Relaxed structures from a DFT study of Cr on Ga's site in GaAl3P4 (P-43m)

They can include metastable forms and reference structures, such as a clean host or a free molecule. Learned potentials proposed many of the starting structures, and made any amorphous part.

A periodic cell (Al18CrGa5P24, charge +3), relaxed in r2SCAN:
48
Lattice="-5.4726 -5.4726 5.4726 -5.4726 5.4726 5.4726 -5.4726 0 -10.9453" pbc="T T T"
P -6.745 -1.269 -9.665
Al -8.234 0.063 -8.182
P -9.565 -1.372 -6.85
P -6.847 1.38 -6.826
Al -8.169 -2.713 -5.519
Ga -5.475 -0.006 -5.452
Al -8.191 2.724 -5.412
P -9.651 -4.164 -4.181
P -6.842 -1.383 -4.097
P -9.574 1.353 -4.108
Al -2.771 -0.042 -2.763
Al -10.992 -2.714 -2.711
Al -8.193 -0.012 -2.727
Al -10.871 2.719 -2.718
Al -5.477 2.722 -2.736
P -9.556 -1.39 -1.385
P -4.115 -1.357 -1.357
P -12.298 1.38 -1.383
P -6.843 1.367 -1.366
P -9.577 4.126 -1.364
Al -8.209 -2.759 -0.003
Ga -10.91 -0.005 -0.019
Ga -5.501 -0.008 0.009
Al -8.206 2.725 -0.003
P -9.575 -4.101 1.376
P -12.294 -1.353 1.352
P -6.858 -1.391 1.377
P -9.57 1.369 1.36
P -4.121 1.38 1.379
P -6.836 4.129 1.355
Al -5.423 -2.713 2.704
Al -8.222 -0.012 2.719
Al -10.94 2.723 2.727
Al -5.543 2.721 2.71
Al -13.645 -0.042 2.752
P -9.572 -1.384 4.088
P -12.312 1.373 4.088
P -6.841 1.353 4.103
P -6.767 -4.169 4.18
Ga -10.936 -0.005 5.441
Al -8.223 2.72 5.408
Cr -5.473 -5.448 5.473
Al -8.248 -2.712 5.514
Ga -5.47 0.003 5.468
P -6.851 -1.366 6.845
P -9.571 1.377 6.825
Al -8.18 0.063 8.174
P -9.677 -1.266 9.662

A periodic cell (Al18CrGa5P24, charge +1, atomic moments summing to 1.9 μB), relaxed in r2SCAN:
48
Lattice="-5.4726 -5.4726 5.4726 -5.4726 5.4726 5.4726 -5.4726 0 -10.9453" pbc="T T T"
Al -8.213 0.035 -8.203
P -6.846 1.38 -6.831
Al -8.194 -2.723 -5.506
Ga -5.473 -0.005 -5.466
Al -8.206 2.741 -5.443
P -9.598 -4.123 -4.132
P -6.848 -1.377 -4.105
P -9.57 1.36 -4.104
Al -10.971 -2.725 -2.73
Al -8.201 -0.004 -2.734
Al -2.747 -0.024 -2.747
Al -10.907 2.739 -2.738
Al -5.468 2.728 -2.735
P -6.845 -4.103 -1.379
P -9.567 -1.381 -1.382
P -4.115 -1.369 -1.374
P -12.303 1.382 -1.383
P -6.838 1.366 -1.368
P -9.571 4.109 -1.364
Al -8.207 -2.745 -0.004
Ga -10.933 -0.004 -0.013
Ga -5.479 -0.004 0.005
Al -8.207 2.73 -0.004
P -1.345 -1.34 1.341
P -9.57 -4.103 1.37
P -12.298 -1.367 1.367
P -6.845 -1.381 1.374
P -9.575 1.366 1.361
P -4.113 1.382 1.378
P -6.843 4.111 1.357
Al -5.444 -2.725 2.724
Al -13.668 -0.024 2.739
Al -8.213 -0.005 2.726
Al -10.947 2.729 2.726
Al -5.509 2.741 2.732
P -6.817 -4.123 4.126
P -9.567 -1.378 4.096
P -4.095 -1.359 4.093
P -6.845 1.359 4.098
Al -8.21 2.738 5.436
Cr -5.475 -5.459 5.474
Al -8.22 -2.723 5.498
Ga -10.941 -0.006 5.457
Ga -5.471 0.005 5.47
P -6.849 -1.359 6.847
P -9.571 1.379 6.827
Al -8.202 0.037 8.197
P -9.604 -1.333 9.602

A periodic cell (Al18CrGa5P24, charge -1, atomic moments summing to 3.1 μB), relaxed in r2SCAN:
48
Lattice="-5.4726 -5.4726 5.4726 -5.4726 5.4726 5.4726 -5.4726 0 -10.9453" pbc="T T T"
P -6.86 1.371 -6.845
Al -8.216 -2.769 -5.459
Ga -5.489 -0.001 -5.497
Al -8.218 2.772 -5.498
P -9.523 -4.127 -4.051
P -12.29 -1.391 -4.126
P -6.846 -1.368 -4.112
P -9.581 1.394 -4.113
Al -13.643 -0.016 -2.765
Al -8.215 0.013 -2.754
Al -2.764 0.012 -2.774
Al -10.926 -2.767 -2.746
Al -5.476 -2.731 -2.736
Al -10.967 2.767 -2.746
P -9.573 -1.362 -1.378
P -4.103 -1.367 -1.383
P -12.299 1.363 -1.373
P -6.842 1.372 -1.378
P -9.568 4.101 -1.37
P -6.816 -4.096 -1.341
Al -8.208 -2.725 -0.003
Ga -10.941 -0.003 0.001
Ga -5.473 -0.005 -0.007
Al -8.208 2.737 -0.003
P -9.599 -4.098 1.336
P -12.312 -1.366 1.376
P -6.841 -1.364 1.373
P -1.413 -1.335 1.411
P -9.572 1.372 1.373
P -4.116 1.364 1.366
P -6.846 4.102 1.362
Al -5.487 -2.768 2.741
Al -10.94 -2.731 2.728
Al -8.2 0.011 2.747
Al -5.449 2.767 2.739
Al -13.651 0.014 2.767
Al -2.773 -0.016 2.758
P -6.891 -4.131 4.046
P -9.568 -1.371 4.105
P -4.123 -1.392 4.12
P -6.835 1.393 4.105
Cr -5.472 -5.459 5.472
Al -8.197 -2.769 5.453
Ga -10.926 -0.002 5.487
Ga -5.471 -0.002 5.469
Al -8.198 2.769 5.491
P -9.556 1.369 6.838
P -9.534 -1.333 9.527

A periodic cell (Al18CrGa5P24, charge -3), relaxed in r2SCAN with forces of up to 0.12 eV/Å left:
48
Lattice="-5.4726 -5.4726 5.4726 -5.4726 5.4726 5.4726 -5.4726 0 -10.9453" pbc="T T T"
P -6.846 1.363 -6.871
P -9.573 -1.376 -6.838
Al -8.228 -2.779 -5.463
Ga -5.468 0.008 -5.493
Al -8.205 2.759 -5.526
P -9.614 -4.173 -4.193
P -6.846 -1.36 -4.121
P -9.566 1.391 -4.124
Al -10.92 -2.79 -2.802
Al -8.211 0.017 -2.754
Al -10.966 2.759 -2.771
Al -5.479 -2.715 -2.74
Al -13.675 -0.015 -2.715
Al -2.728 0.04 -2.691
P -6.838 -4.097 -1.369
P -9.571 -1.378 -1.397
P -4.111 -1.369 -1.366
P -12.3 1.375 -1.383
P -6.843 1.382 -1.374
P -9.559 4.116 -1.398
P -15.052 -1.302 -1.338
Al -8.203 -2.71 -0.006
Ga -10.933 -0.001 -0.021
Ga -5.477 -0.008 0.011
Al -8.209 2.761 -0.006
P -1.374 -1.319 1.344
P -9.572 -4.091 1.36
P -12.302 -1.367 1.358
P -6.832 -1.38 1.387
P -9.571 1.379 1.367
P -4.119 1.377 1.378
P -6.86 4.115 1.388
Al -10.939 -2.715 2.728
Al -13.683 0.044 2.685
Al -8.197 0.007 2.745
Al -2.742 -0.014 2.707
Al -5.491 -2.787 2.8
Al -5.449 2.77 2.773
P -9.565 -1.365 4.108
P -6.856 1.392 4.121
P -6.801 -4.175 4.185
Al -8.182 -2.775 5.454
Ga -10.941 -0.009 5.484
Ga -5.474 -0.008 5.464
Al -8.216 2.759 5.522
Cr -5.485 5.424 5.482
P -6.84 -1.373 6.831
P -9.575 1.358 6.867

A periodic cell (Al18CrGa5P24, charge -3, atomic moments summing to 3.3 μB), relaxed in r2SCAN:
48
Lattice="-5.4726 -5.4726 5.4726 -5.4726 5.4726 5.4726 -5.4726 0 -10.9453" pbc="T T T"
P -6.837 1.356 -6.857
Ga -5.462 0.014 -5.498
Al -8.218 2.743 -5.512
Al -8.214 -2.741 -5.444
P -9.541 -4.065 -4.071
P -6.825 -1.349 -4.108
P -9.577 1.377 -4.107
P -12.34 4.067 -4.073
Al -10.916 -2.741 -2.747
Al -5.472 -2.735 -2.733
Al -13.69 -0.048 -2.721
Al -8.215 0.016 -2.75
Al -2.716 0.042 -2.73
Al -10.98 2.738 -2.74
P -6.834 -4.093 -1.356
P -4.081 -1.376 -1.384
P -9.575 -1.349 -1.362
P -12.318 1.35 -1.352
P -6.844 1.381 -1.377
P -9.568 4.094 -1.385
Al -8.208 -2.73 -0.002
Ga -10.956 0.001 0.017
Ga -5.456 0.005 -0.026
Al -8.209 2.735 -0.002
P -4.094 1.353 1.346
P -9.584 -4.092 1.353
P -12.333 -1.376 1.376
P -6.837 -1.346 1.352
P -9.575 1.38 1.374
P -6.846 4.095 1.377
Al -10.947 -2.736 2.727
Al -5.496 -2.739 2.736
Al -13.697 0.042 2.723
Al -8.198 0.016 2.741
Al -2.728 -0.048 2.716
Al -5.435 2.74 2.735
P -6.868 -4.065 4.061
P -9.587 -1.352 4.098
P -4.108 -1.373 4.107
P -6.838 1.377 4.101
P -4.081 4.071 4.073
Al -8.197 -2.741 5.435
Cr -5.476 -5.466 5.476
Ga -10.952 0.009 5.488
Ga -5.472 -0.022 5.47
Al -8.199 2.743 5.505
P -6.836 -1.372 6.835
P -9.579 1.354 6.848

A periodic cell (Al18CrGa5P24, charge -2, atomic moments summing to 3.5 μB), relaxed in r2SCAN:
48
Lattice="-5.4726 -5.4726 5.4726 -5.4726 5.4726 5.4726 -5.4726 0 -10.9453" pbc="T T T"
P -6.832 1.357 -6.857
Ga -5.462 0.005 -5.499
Al -8.218 2.738 -5.518
Al -8.223 -2.741 -5.449
P -9.543 -4.06 -4.071
P -6.824 -1.351 -4.11
P -9.578 1.377 -4.109
P -12.335 4.067 -4.078
Al -10.921 -2.741 -2.752
Al -8.216 0.007 -2.75
Al -5.471 -2.726 -2.733
Al -13.697 -0.037 -2.719
Al -2.717 0.037 -2.728
Al -10.986 2.733 -2.744
P -6.834 -4.1 -1.357
P -4.085 -1.374 -1.379
P -9.579 -1.348 -1.358
P -12.324 1.354 -1.352
P -6.842 1.373 -1.378
P -9.569 4.092 -1.385
Al -8.207 -2.721 -0.002
Ga -10.96 0 0.012
Ga -5.453 0.003 -0.02
Al -8.209 2.744 -0.002
P -6.833 -1.346 1.349
P -4.09 1.357 1.346
P -9.581 -4.098 1.352
P -12.329 -1.373 1.372
P -9.574 1.372 1.374
P -6.846 4.093 1.377
Al -10.946 -2.726 2.725
Al -5.493 -2.74 2.745
Al -13.698 0.037 2.721
Al -8.198 0.006 2.744
Al -2.719 -0.038 2.713
Al -5.429 2.734 2.738
P -6.871 -4.061 4.063
P -9.59 -1.354 4.101
P -4.104 -1.367 4.103
P -6.838 1.378 4.103
P -4.08 4.067 4.074
Al -8.19 -2.74 5.441
Cr -5.473 -5.462 5.471
Ga -10.951 0.002 5.491
Ga -5.473 -0.015 5.469
Al -8.197 2.738 5.512
P -6.838 -1.367 6.838
P -9.584 1.358 6.851

A periodic cell (Al18CrGa5P24, atomic moments summing to 2.6 μB), relaxed in r2SCAN:
48
Lattice="-5.4726 -5.4726 5.4726 -5.4726 5.4726 5.4726 -5.4726 0 -10.9453" pbc="T T T"
P -6.832 1.363 -6.847
Al -8.194 -2.741 -5.493
Ga -5.463 -0.007 -5.48
Al -8.181 2.748 -5.486
P -9.583 -4.127 -4.155
P -6.843 -1.369 -4.114
P -9.566 1.389 -4.121
Al -10.943 -2.754 -2.761
Al -13.631 0.014 -2.776
Al -8.208 0.009 -2.751
Al -10.934 2.767 -2.759
Al -5.479 -2.739 -2.745
Al -2.745 0.001 -2.718
P -6.846 -4.103 -1.376
P -9.565 -1.378 -1.391
P -4.123 -1.371 -1.37
P -14.973 -1.336 -1.409
P -12.289 1.383 -1.393
P -6.843 1.368 -1.369
P -9.558 4.112 -1.382
Al -8.208 -2.736 -0.003
Ga -10.929 0.002 -0.021
Ga -5.483 -0.002 0.012
Al -8.206 2.739 -0.003
P -9.571 -4.103 1.37
P -12.29 -1.367 1.362
P -6.849 -1.379 1.385
P -1.439 -1.329 1.403
P -9.57 1.37 1.364
P -4.127 1.382 1.386
P -6.855 4.114 1.376
Al -10.938 -2.738 2.738
Al -13.67 0 2.711
Al -8.206 0.009 2.744
Al -5.472 -2.755 2.756
Al -2.784 0.016 2.771
Al -5.481 2.766 2.752
P -9.573 -1.367 4.105
P -4.119 -1.375 4.119
P -6.849 1.39 4.116
P -6.84 -4.123 4.152
Al -8.224 -2.737 5.487
Ga -10.951 -0.006 5.472
Ga -5.47 0.009 5.469
Al -8.231 2.75 5.481
Cr -5.472 5.393 5.465
P -6.823 -1.373 6.82
P -9.582 1.364 6.842

A periodic cell (Al18CrGa5P24, charge +2, atomic moments summing to 1.4 μB), relaxed in r2SCAN with forces of up to 0.14 eV/Å left:
48
Lattice="-5.4726 -5.4726 5.4726 -5.4726 5.4726 5.4726 -5.4726 0 -10.9453" pbc="T T T"
P -6.808 -1.323 -9.607
P -6.84 1.378 -6.842
Cr -10.941 -5.453 -5.474
Al -8.194 -2.726 -5.514
Ga -5.47 -0.015 -5.467
Al -8.197 2.728 -5.455
P -9.591 -4.109 -4.133
P -6.839 -1.384 -4.106
P -9.566 1.364 -4.117
Al -8.204 -0.017 -2.75
Al -10.972 -2.727 -2.742
Al -13.661 0.027 -2.75
Al -2.734 -0.008 -2.749
Al -10.902 2.724 -2.747
Al -5.468 2.717 -2.746
P -9.56 -1.389 -1.39
P -4.094 -1.364 -1.38
P -12.295 1.384 -1.386
P -6.842 1.361 -1.378
P -9.569 4.122 -1.379
Al -8.2 -2.755 -0.01
Ga -10.924 -0.017 -0.018
Ga -5.478 -0.019 -0.01
Al -8.2 2.722 -0.01
P -9.565 -4.105 1.364
P -12.302 -1.361 1.359
P -6.841 -1.386 1.365
P -9.562 1.36 1.354
P -4.11 1.381 1.364
P -6.836 4.123 1.355
Al -5.434 -2.73 2.723
Al -13.668 -0.011 2.724
Al -8.2 -0.017 2.726
Al -2.743 0.027 2.731
Al -10.938 2.717 2.723
Al -5.498 2.729 2.725
P -6.812 -4.114 4.119
P -9.564 -1.381 4.086
P -4.089 -1.353 4.089
P -12.311 1.365 4.084
P -6.832 1.36 4.093
Ga -10.933 -0.011 5.446
Al -8.206 2.719 5.429
Al -8.212 -2.73 5.489
Ga -5.467 -0.007 5.464
P -6.848 -1.354 6.834
P -9.563 1.377 6.824
P -9.603 -1.316 9.592

A periodic cell (Al36CrGa11P48, charge +1, atomic moments summing to 1.9 μB), relaxed in r2SCAN:
96
Lattice="5.4726 10.9453 5.4726 5.4726 5.4726 -10.9453 -5.4726 10.9453 -5.4726" pbc="T T T"
Cr 0.009 16.405 -16.4
Al 0.027 13.681 -13.674
P 1.369 15.057 -12.306
Al 2.738 8.22 -10.916
Ga 0.002 10.955 -10.942
Al 2.742 13.687 -10.938
Ga 0 16.425 -10.936
Al 2.736 19.153 -10.944
P 4.106 9.595 -9.576
P 1.37 12.323 -9.575
P -1.37 15.056 -9.575
P 4.102 15.059 -9.574
P 1.371 17.793 -9.575
P 4.103 20.524 -9.576
Al 2.726 5.507 -8.201
Al -0.005 8.221 -8.202
Al 5.447 8.221 -8.204
Al -2.73 10.98 -8.218
Al 2.735 10.957 -8.204
Al 0.006 13.694 -8.21
Al 5.468 13.687 -8.214
Al 2.733 16.422 -8.206
Al 5.472 19.154 -8.209
Al 2.737 21.891 -8.212
P 4.102 23.269 -6.852
P 4.102 6.85 -6.836
P 1.37 9.583 -6.843
P 6.842 9.571 -6.848
P -1.364 12.323 -6.844
P 4.104 12.325 -6.844
P 1.37 15.055 -6.836
P 6.832 15.06 -6.842
P 4.098 17.797 -6.844
P 1.369 20.527 -6.843
P 6.85 20.513 -6.838
Al 2.743 2.748 -5.477
Ga 0.002 5.483 -5.471
Al 2.735 8.221 -5.467
Ga 5.47 10.95 -5.479
Ga 0.009 10.953 -5.473
Al -2.732 13.693 -5.498
Al 2.736 13.685 -5.469
Al 8.2 13.681 -5.502
Ga -0.006 16.423 -5.474
Ga 5.46 16.427 -5.472
Al 2.728 19.158 -5.474
Al -2.73 8.211 -5.446
P 1.37 6.85 -4.103
P -1.361 9.585 -4.104
P 4.11 9.582 -4.103
P -4.13 12.3 -4.129
P 1.371 12.32 -4.102
P 6.852 12.325 -4.109
P -1.375 15.044 -4.103
P 4.103 15.056 -4.104
P 9.591 15.075 -4.12
P 1.364 17.798 -4.092
P 6.833 17.797 -4.104
P 4.091 20.527 -4.1
Al 0.029 2.747 -2.735
Al -2.73 5.472 -2.73
Al 2.741 5.484 -2.739
Al 0.007 8.214 -2.731
Al 5.476 8.213 -2.736
Al -2.728 10.93 -2.728
Al 2.74 10.949 -2.74
Al 0.001 13.681 -2.737
Al 5.47 13.685 -2.744
Al 2.733 16.419 -2.735
Al -0.03 19.156 -2.744
P 1.37 4.121 -1.367
P -1.372 6.853 -1.373
P 4.102 6.853 -1.369
P 1.371 9.587 -1.371
P -1.375 12.321 -1.375
P 4.101 12.324 -1.375
P 1.369 15.051 -1.37
P 6.843 15.054 -1.38
P -1.372 17.783 -1.373
P 4.092 17.798 -1.37
P 1.348 20.552 -1.349
Ga 0.001 5.492 0
Al 2.731 8.214 -0.005
Ga 0.001 10.947 0.002
Ga 5.473 10.954 -0.012
Al 2.736 13.682 -0.001
Ga -0.001 16.411 -0.001
P 1.372 6.851 1.372
P 4.104 9.588 1.359
P 1.379 12.319 1.379
P 6.841 12.324 1.36
P 4.107 15.04 1.377
P 1.37 17.782 1.37
Al 2.729 5.468 2.729
Al 2.735 10.93 2.736
P 4.145 12.285 4.146

A periodic cell (Al36CrGa11P48, charge -1, atomic moments summing to 3.1 μB), relaxed in r2SCAN:
96
Lattice="5.4726 10.9453 5.4726 5.4726 5.4726 -10.9453 -5.4726 10.9453 -5.4726" pbc="T T T"
Cr 0.002 16.412 -16.41
P 1.373 15.045 -12.309
Al 2.735 13.675 -10.946
Ga 0.001 16.416 -10.948
Al 2.739 19.158 -10.948
P 4.107 9.548 -9.582
P 1.378 12.304 -9.576
P -1.365 15.04 -9.578
P 4.106 15.042 -9.58
P 1.373 17.789 -9.574
P 4.106 20.53 -9.582
Al 5.497 8.173 -8.218
Al 2.743 10.919 -8.216
Al 0.006 13.671 -8.21
Al 5.474 13.675 -8.206
Al 2.742 16.413 -8.213
Al 5.477 19.16 -8.215
Al 2.738 21.894 -8.209
Al 5.448 24.654 -8.216
P 4.102 17.791 -6.851
P 4.097 6.84 -6.84
P 1.37 9.567 -6.839
P 6.839 9.58 -6.843
P -1.366 12.314 -6.849
P 4.098 12.306 -6.847
P 1.37 15.049 -6.846
P 6.837 15.047 -6.848
P 1.367 20.522 -6.846
P 6.845 20.526 -6.846
P 4.103 23.261 -6.841
Al 2.737 8.197 -5.467
Ga -0.003 10.942 -5.473
Ga 5.476 10.945 -5.469
Al 2.737 13.679 -5.476
Ga 0.004 16.418 -5.47
Ga 5.475 16.418 -5.476
Al 8.217 19.122 -5.504
Al 2.741 19.158 -5.475
Ga 5.479 21.891 -5.489
Al -2.747 13.645 -5.449
Al 8.217 13.715 -5.445
P 1.37 6.831 -4.095
P -1.363 9.572 -4.099
P 4.099 9.576 -4.103
P -4.059 12.279 -4.058
P 1.37 12.316 -4.103
P 6.839 12.318 -4.102
P 4.1 15.049 -4.107
P -1.369 15.051 -4.108
P 1.372 17.791 -4.108
P 6.839 17.789 -4.104
P 4.128 20.523 -4.127
P 9.532 15.074 -4.049
Al 2.757 21.878 -2.762
Al 2.73 5.447 -2.731
Al 0 8.202 -2.737
Al 5.471 8.206 -2.737
Al -2.714 10.948 -2.714
Al 2.732 10.941 -2.733
Al -0.001 13.686 -2.735
Al 5.473 13.685 -2.732
Al -2.726 16.424 -2.728
Al 2.737 16.422 -2.736
Al 8.181 16.407 -2.716
Al 5.47 19.149 -2.742
Al 0.028 19.188 -2.728
P 1.364 4.075 -1.368
P -1.371 6.836 -1.372
P 4.099 6.834 -1.376
P 1.367 9.569 -1.367
P -1.354 12.319 -1.356
P 4.095 12.319 -1.374
P 1.366 15.058 -1.367
P -1.37 17.819 -1.371
P 4.104 17.788 -1.37
P 1.421 20.548 -1.41
P 6.819 15.05 -1.345
Ga -0.001 5.453 -0.001
Al 2.74 8.203 0.001
Ga 0.001 10.947 0
Ga 5.469 10.946 0.001
Al 2.733 13.687 0.004
Al 8.202 13.676 -0.002
Ga 0.001 16.444 -0.001
Ga 5.457 16.418 0.006
Al 2.731 19.183 -0.026
P 1.369 6.836 1.368
P 4.099 9.575 1.363
P 1.354 12.316 1.352
P 6.842 12.314 1.366
P 4.1 15.054 1.372
P 1.37 17.815 1.368
Al 2.718 10.954 2.717
Al 5.442 13.648 2.743
Al 2.726 16.421 2.726
P 4.06 12.288 4.059

A periodic cell (Al36CrGa11P48, charge -2, atomic moments summing to 3.5 μB), relaxed in r2SCAN:
96
Lattice="5.4726 10.9453 5.4726 5.4726 5.4726 -10.9453 -5.4726 10.9453 -5.4726" pbc="T T T"
Cr 0.006 16.41 -16.403
P 1.366 15.047 -12.329
Al 2.726 13.684 -10.958
Ga -0.003 16.414 -10.961
Al 2.737 19.156 -10.953
P 4.103 9.565 -9.58
P 1.371 12.311 -9.581
P -1.369 15.045 -9.58
P 4.11 15.038 -9.585
P 1.371 17.784 -9.577
P 4.107 20.519 -9.579
Al 5.505 8.192 -8.224
Al 2.74 10.931 -8.22
Al -0.006 13.667 -8.211
Al 5.484 13.683 -8.199
Al 2.745 16.409 -8.218
Al 5.484 19.153 -8.209
Al 2.74 21.89 -8.206
Al 5.435 24.636 -8.226
P 4.098 6.841 -6.856
P 1.37 15.044 -6.855
P 1.368 9.571 -6.844
P 6.833 9.589 -6.831
P -1.381 12.314 -6.849
P 4.097 12.311 -6.845
P 6.856 15.043 -6.841
P 4.106 17.782 -6.848
P 1.37 20.518 -6.842
P 6.838 20.529 -6.841
P 4.101 23.252 -6.829
Al 2.736 8.193 -5.481
Ga -0.015 10.941 -5.477
Ga 5.471 10.945 -5.461
Al 2.736 13.68 -5.474
Ga 0.013 16.419 -5.476
Ga 5.491 16.413 -5.473
Al 8.226 19.131 -5.508
Al 2.75 19.156 -5.469
Ga 5.471 21.883 -5.483
Al -2.75 13.664 -5.443
Al 8.223 13.688 -5.435
P 1.366 6.838 -4.103
P -1.382 9.575 -4.109
P 4.092 9.571 -4.105
P -4.071 12.349 -4.072
P 1.369 12.311 -4.105
P 6.825 12.304 -4.094
P 4.105 15.046 -4.105
P 9.541 15.014 -4.072
P -1.356 15.062 -4.115
P 1.381 17.778 -4.122
P 6.855 17.783 -4.102
P 4.125 20.522 -4.114
Al -2.756 10.975 -2.757
Al 8.22 16.375 -2.751
Al 2.727 5.458 -2.735
Al -0.011 8.212 -2.748
Al 5.473 8.208 -2.738
Al 2.729 10.937 -2.73
Al -0.006 13.683 -2.738
Al 5.479 13.684 -2.725
Al -2.725 16.416 -2.728
Al 2.741 16.418 -2.735
Al 5.476 19.14 -2.749
Al 0.041 19.163 -2.722
Al 2.723 21.848 -2.725
P 1.367 4.093 -1.372
P -1.375 6.841 -1.377
P 4.102 6.838 -1.378
P 1.363 9.566 -1.365
P -1.364 12.311 -1.367
P 4.1 12.31 -1.371
P 1.369 15.046 -1.368
P -1.371 17.799 -1.374
P 4.117 17.779 -1.373
P 1.398 20.492 -1.401
P 6.833 15.05 -1.348
Ga -0.002 5.462 -0.003
Al 2.748 8.21 0.009
Ga 5.473 10.941 0.015
Ga 0.002 10.959 0.001
Al 2.738 13.68 0.009
Al 8.198 13.667 0.003
Ga 0.001 16.433 -0.001
Ga 5.463 16.411 -0.003
Al 2.72 19.166 -0.04
P 1.372 6.839 1.37
P 4.107 9.57 1.381
P 1.369 12.307 1.366
P 6.845 12.31 1.381
P 4.106 15.057 1.364
P 1.372 17.799 1.369
Al 2.726 16.412 2.725
Al 2.762 10.974 2.76
Al 5.439 13.658 2.751
P 4.083 12.337 4.081

A periodic cell (Al36CrGa11P48, atomic moments summing to 2.6 μB), relaxed in r2SCAN:
96
Lattice="5.4726 10.9453 5.4726 5.4726 5.4726 -10.9453 -5.4726 10.9453 -5.4726" pbc="T T T"
Al 0.017 13.684 -13.679
P 1.378 15.046 -12.304
P 4.098 23.262 -12.316
Al 2.734 19.153 -10.951
Ga -0.018 10.962 -10.94
Al 2.741 13.679 -10.937
Ga 0.002 16.418 -10.945
P 4.104 9.573 -9.583
P 1.37 12.314 -9.571
P -1.366 15.05 -9.574
P 4.107 15.052 -9.574
P 1.37 17.789 -9.575
P 6.822 17.796 -9.592
P 4.096 20.526 -9.581
Al 2.748 5.477 -8.225
Al 0 8.213 -8.209
Al 5.472 8.192 -8.226
Al 2.74 10.941 -8.21
Al -2.749 10.95 -8.19
Al 0.004 13.684 -8.206
Al 5.476 13.684 -8.206
Al 2.736 16.418 -8.208
Al 8.181 16.432 -8.231
Al 0.003 19.156 -8.208
Al 5.464 19.16 -8.212
Al 2.735 21.896 -8.21
P 6.836 9.568 -6.853
P 9.508 17.834 -6.894
P 4.104 6.842 -6.846
P 1.374 9.575 -6.841
P -1.365 12.316 -6.842
P 4.102 12.318 -6.845
P 1.368 15.055 -6.835
P 6.841 15.059 -6.843
P 4.096 17.795 -6.842
P 1.368 20.527 -6.841
P 6.818 20.539 -6.839
P 4.099 23.272 -6.847
Al 2.738 2.74 -5.471
Ga 0.008 5.483 -5.484
Al -2.716 8.203 -5.452
Al 2.742 8.209 -5.472
Ga 0.007 10.946 -5.471
Ga 5.477 10.949 -5.479
Al -2.746 13.665 -5.474
Al 2.738 13.684 -5.471
Al 8.223 13.702 -5.475
Ga -0.005 16.423 -5.466
Ga 5.468 16.422 -5.474
Al 2.729 19.158 -5.468
Al 8.184 19.175 -5.482
P 1.38 6.84 -4.101
P -1.347 9.573 -4.094
P 4.11 9.58 -4.106
P -4.089 12.262 -4.095
P 1.374 12.317 -4.1
P 6.85 12.326 -4.11
P -1.378 15.042 -4.106
P 4.101 15.054 -4.102
P 9.628 15.064 -4.114
P 1.359 17.803 -4.088
P 6.84 17.791 -4.108
P 4.09 20.525 -4.093
Al -2.734 5.468 -2.735
Al 2.74 5.469 -2.729
Al 0.016 8.204 -2.728
Al -2.716 10.929 -2.723
Al 2.741 10.944 -2.735
Al -0.001 13.681 -2.737
Al 5.474 13.683 -2.74
Al -2.738 16.413 -2.736
Al 2.735 16.423 -2.734
Al -0.004 19.177 -2.71
P 1.366 4.099 -1.369
P -1.368 6.842 -1.369
P 4.103 6.847 -1.367
P 1.376 9.579 -1.363
P -1.368 12.317 -1.37
P 4.104 12.319 -1.371
P 1.367 15.053 -1.372
P 6.85 15.05 -1.38
P 4.106 17.793 -1.373
P 1.371 20.531 -1.299
Ga 0.002 5.474 0.001
Al 2.742 8.213 0.009
Ga -0.005 10.95 -0.005
Ga 5.472 10.95 0.003
Al 2.734 13.685 -0.002
Ga 0 16.42 0.001
P 1.372 6.844 1.372
P 4.102 9.587 1.376
P 6.84 12.32 1.373
P 4.109 15.06 1.353
P 1.376 17.781 1.374
Al 5.461 13.695 2.724
Cr 5.433 11.016 5.43

A periodic cell (Al18CrGa5P24, atomic moments summing to 2.6 μB), relaxed in r2SCAN:
48
Lattice="-5.4726 -5.4726 5.4726 -5.4726 5.4726 5.4726 -5.4726 0 -10.9453" pbc="T T T"
P -6.855 1.363 -6.858
Cr -10.945 -5.357 -5.46
Al -8.186 -2.743 -5.477
Ga -10.945 -0.014 -5.471
Ga -5.483 -0.003 -5.49
Al -8.201 2.746 -5.473
P -9.492 -4.124 -4.059
P -12.315 -1.387 -4.098
P -6.832 -1.372 -4.108
P -9.566 1.366 -4.115
P -4.123 1.367 -4.13
Al -2.784 -0.017 -2.77
Al -10.927 2.76 -2.769
Al -10.932 -2.754 -2.741
Al -13.667 -0.008 -2.715
Al -8.205 -0.002 -2.748
Al -5.47 2.723 -2.733
P -9.563 -1.376 -1.38
P -4.12 -1.374 -1.366
P -12.286 1.383 -1.386
P -6.848 1.36 -1.365
P -9.569 4.101 -1.368
P -15.07 -1.335 -1.316
Al -8.207 -2.739 0.003
Ga -10.932 -0.006 -0.011
Ga -5.483 -0.005 0.014
Al -8.209 2.732 0.003
P -1.357 -1.342 1.321
P -12.296 -1.374 1.371
P -6.848 -1.377 1.386
P -9.569 1.359 1.371
P -4.129 1.382 1.391
P -6.846 4.102 1.369
Al -5.482 -2.759 2.746
Al -2.751 -0.009 2.721
Al -10.947 2.724 2.737
Al -13.631 -0.015 2.774
Al -8.209 -0.004 2.75
Al -5.491 2.76 2.771
P -6.918 -4.134 4.067
P -9.58 -1.375 4.11
P -4.102 -1.389 4.102
P -12.291 1.367 4.135
P -6.85 1.364 4.118
Al -8.226 -2.747 5.479
Ga -10.932 -0.005 5.491
Al -8.218 2.74 5.475
P -9.562 1.359 6.862
